Mg4Pd5Bi in P4/mmm | DFT-r2SCAN | absorption cross section per unit volume of a small sphere in water from 400 to 700 nm: 24 μm²/μm³ | absorption cross section per unit volume of a small sphere in water from 700 to 1350 nm: 4.3 μm²/μm³
NaLiBa2Cl6 in P21/c | r2SCAN+rVV10 | mh* (9° from a): 1.7 m₀ | effective hole mass parallel to b: 5.0 m₀ | hole effective mass at 9° from the normal to the ab plane: 5.4 m₀